Computed values

Calculations on rhombohedral Sn16Cu15I (R-3m) with r2SCAN+rVV10 yield a calculated bandgap of 0.00 eV.